Crystal	Symmetry	System	Theory	Machine-learning force field (MLFF) adsorption energy ΔE_ads of O at a geometry relaxed only with the MLFF [eV]
HfMoSi	No. 62	(210) face	learned potential, on a structure that it relaxed and DFT didn't	-2.00
Li₄Ba₃Bi₄	No. 71	(121) face	learned potential, on a structure that it relaxed and DFT didn't	-0.57